Q: What does HSE06, intrinsic part, bands filled at 300 K give for Bi6Te5Zr (P-3m1)?
A: The spin Hall conductivity (HSE06) is 203 ħ/e S/cm and the unconventional spin Hall conductivity (HSE06, spin polarisation along the spin flow) is 145 ħ/e S/cm.

Task: estimate the HSE06, intrinsic part, bands filled at 300 K result for RhH3 (P4/nmm).
Answer: spin Hall conductivity (HSE06) -4 ħ/e S/cm and unconventional spin Hall conductivity (HSE06, spin polarisation along the spin flow) 1 ħ/e S/cm

Task: estimate the HSE06, intrinsic part, bands filled at 300 K result for AuBiCu2MgPd (Cm).
Answer: spin Hall conductivity (HSE06) 462 ħ/e S/cm and unconventional spin Hall conductivity (HSE06, spin polarisation along the spin flow) 270 ħ/e S/cm

Q: What does HSE06, intrinsic part, bands filled at 300 K give for Pt5SbSe3 (Pc)?
A: The spin Hall conductivity (HSE06) is 201 ħ/e S/cm and the unconventional spin Hall conductivity (HSE06, spin polarisation along the spin flow) is 413 ħ/e S/cm.

Task: estimate the HSE06, intrinsic part, bands filled at 300 K result for FeB-type HfSi.
Answer: spin Hall conductivity (HSE06) -1165 ħ/e S/cm and unconventional spin Hall conductivity (HSE06, spin polarisation along the spin flow) 171 ħ/e S/cm

Task: estimate the HSE06, intrinsic part, bands filled at 300 K result for LiOs4Pa2Sn (P4/mmm).
Answer: spin Hall conductivity (HSE06) 249 ħ/e S/cm and unconventional spin Hall conductivity (HSE06, spin polarisation along the spin flow) 30 ħ/e S/cm

Task: estimate the HSE06, intrinsic part, bands filled at 300 K result for AgBi5Te2 (R3m).
Answer: spin Hall conductivity (HSE06) 439 ħ/e S/cm and unconventional spin Hall conductivity (HSE06, spin polarisation along the spin flow) 123 ħ/e S/cm

Task: estimate the HSE06, intrinsic part, bands filled at 300 K result for BiSc2Te (P-6m2).
Answer: spin Hall conductivity (HSE06) -114 ħ/e S/cm and unconventional spin Hall conductivity (HSE06, spin polarisation along the spin flow) 81 ħ/e S/cm

Task: estimate the HSE06, intrinsic part, bands filled at 300 K result for Au2NaTl (Pmma).
Answer: spin Hall conductivity (HSE06) 274 ħ/e S/cm and unconventional spin Hall conductivity (HSE06, spin polarisation along the spin flow) 407 ħ/e S/cm

Task: estimate the HSE06, intrinsic part, bands filled at 300 K result for monoclinic MoTe2.
Answer: spin Hall conductivity (HSE06) -4 ħ/e S/cm and unconventional spin Hall conductivity (HSE06, spin polarisation along the spin flow) 59 ħ/e S/cm

Q: What does HSE06, intrinsic part, bands filled at 300 K give for As2Bi3Sb (Cm)?
A: The spin Hall conductivity (HSE06) is 432 ħ/e S/cm and the unconventional spin Hall conductivity (HSE06, spin polarisation along the spin flow) is 358 ħ/e S/cm.

Q: What does HSE06, intrinsic part, bands filled at 300 K give for Cs2Hg3Sb (Fmmm)?
A: The spin Hall conductivity (HSE06) is 219 ħ/e S/cm and the unconventional spin Hall conductivity (HSE06, spin polarisation along the spin flow) is 305 ħ/e S/cm.

Task: estimate the HSE06, intrinsic part, bands filled at 300 K result for H5Hf4N (R3m).
Answer: spin Hall conductivity (HSE06) -821 ħ/e S/cm and unconventional spin Hall conductivity (HSE06, spin polarisation along the spin flow) 277 ħ/e S/cm

Q: What does HSE06, intrinsic part, bands filled at 300 K give for AgBi4Te2 (P3m1)?
A: The spin Hall conductivity (HSE06) is 777 ħ/e S/cm and the unconventional spin Hall conductivity (HSE06, spin polarisation along the spin flow) is 177 ħ/e S/cm.

Task: estimate the HSE06, intrinsic part, bands filled at 300 K result for AgBi3PbTe3 (Pm-3m).
Answer: spin Hall conductivity (HSE06) 663 ħ/e S/cm and unconventional spin Hall conductivity (HSE06, spin polarisation along the spin flow) 0 ħ/e S/cm

Q: What does HSE06, intrinsic part, bands filled at 300 K give for Mo3Te3Tl (P6_3/m)?
A: The spin Hall conductivity (HSE06) is 6 ħ/e S/cm.

Q: What does HSE06, intrinsic part, bands filled at 300 K give for AsBiSb (P-3m1)?
A: The spin Hall conductivity (HSE06) is 607 ħ/e S/cm and the unconventional spin Hall conductivity (HSE06, spin polarisation along the spin flow) is 188 ħ/e S/cm.

Task: estimate the HSE06, intrinsic part, bands filled at 300 K result for N2Pa2Sn (I4/mmm).
Answer: spin Hall conductivity (HSE06) -187 ħ/e S/cm and unconventional spin Hall conductivity (HSE06, spin polarisation along the spin flow) 257 ħ/e S/cm

Task: estimate the HSE06, intrinsic part, bands filled at 300 K result for PbTe2 (I4/mcm).
Answer: spin Hall conductivity (HSE06) 2 ħ/e S/cm and unconventional spin Hall conductivity (HSE06, spin polarisation along the spin flow) 54 ħ/e S/cm

Task: estimate the HSE06, intrinsic part, bands filled at 300 K result for Ca3Pb6ThTl2 (P-3m1).
Answer: spin Hall conductivity (HSE06) 613 ħ/e S/cm and unconventional spin Hall conductivity (HSE06, spin polarisation along the spin flow) 302 ħ/e S/cm